Crystal & Symmetry & System & Method & Computed electronic band gap with the voids filled by Li atoms [eV] \\
\hline
Cr$_2$VO$_7$ & P-1 & - & r2SCAN+U & 0.97 \\
CsCr2F6 & C2/m & element: Li & r2SCAN+U & 2.36 \\
SrMn(PO$_4$)$_2$ & C2/c & - & r2SCAN+U & 1.67 \\
FeF4 & Cmce & - & r2SCAN+U & 3.62 \\
Cr$_2$O$_5$ & C2/c & element: Li & r2SCAN+U & 0.30 \\
Li$_2$NiGa$_4$ & P4/mmm & element: Li & r2SCAN & 0.00 \\
PbMoF6 & R-3 & element: Li & r2SCAN+U & 3.66 \\
MnF$_4$ & P-42$_1$m & element: Li & r2SCAN+U & 1.67 \\
Li$_4$Mn$_3$O$_8$ & F222 & element: Li & r2SCAN+U & 0.88 \\
Cu$_2$Cr$_2$O$_7$Cl$_2$ & C2/m & element: Li & r2SCAN & 0.52 \\
CoF3 & C2/c & element: Li & r2SCAN+U & 1.04 \\
epsilon-Ag2V4O11 & C2/m & - & r2SCAN & 0.00 \\
NiRhF6 & R-3 & - & r2SCAN+U & 2.45 \\
LiV2O4 & Fd-3m & element: Li & r2SCAN+U & 1.08 \\
BaNi$_2$Ge$_2$O$_8$ & P-1 & element: Li & r2SCAN+U & 3.89 \\
MgFe$_2$O$_4$ & R3m & element: Li & r2SCAN & 0.00 \\
V$_2$O$_5$ & C2/m & element: Li & r2SCAN+rVV10 & 0.00 \\
Mn$_3$CrO$_8$ & P1 & element: Li & r2SCAN+U & 0.61 \\
CoVO$_4$ & Cmcm & element: Li & r2SCAN & 1.43 \\
Cr2O3(AsO4) & P1 & - & r2SCAN+U & 0.69 \\
GdCrO$_4$ zircon & - & - & r2SCAN+U & 1.81 \\
SrNiTeO$_6$ & P312 & element: Li & r2SCAN+U & 0.97 \\